Simulation summary

At the r2SCAN+rVV10 level, Sr(SeH)I in P6₃mc shows an E_f of -1.30 eV atom⁻¹. At the r²SCAN level, HfTiN in Cmmm shows a calculated density of 9.64 g cm⁻³, an energy relative to competing phases of 18 meV per atom, an energy of cohesion of 6.70 eV atom⁻¹ and a DOS at the Fermi level of 0.42 per eV per atom.